| compound | symmetry | case | method | remark | work function [eV] |
|---|---|---|---|---|---|
| Cu3SbTe4 | Pmn21 | (010) surface, 14.6 Å film | DFT-r2SCAN | - | 5.10 |
| Ru2Co | P-6m2 | (11-20) surface, 4.0 Å film | DFT-HSE06 | - | 4.21 |
| Sr4Sb2N(100) | I4/mmm | film thickness 12.6 Å | DFT-r2SCAN | - | 3.46 |
| Rh4Ni(10-11) | R-3m | film thickness 9.2 Å | DFT-r2SCAN | doubtful | 4.73 |
| ordered Hf0.5Ti1.5Ga(110) | Pmc2_1 | film thickness 9.5 Å | rev-vdW-DF2 | - | 3.59 |
| La2ZnIrO6 | P21/c | (010) surface, 11.5 Å film | DFT-PBEsol | - | 4.60 |
| Hf2Si(10-10) | P-62m | film thickness 6.3 Å | r2SCAN+SOC | - | 3.98 |
| Au2Ga5 | - | film with its surfaces parallel to the (001) planes, approximately 10 Å thick, indexed in the unit cell of the ordered structure | DFT-HSE06 | - | 4.24 |